Q: What does ωB97M-V//ωB97X-D3(BJ) give for gaseous IrS⁻ (triplet, anion of: iridium monosulfide)?
A: The electronic energy difference E(quintet) − E(triplet) is 0.37 eV.